Simulation summary

* CaGeBr6 in Fm-3m: SOGGA calculated band gap 0.0 eV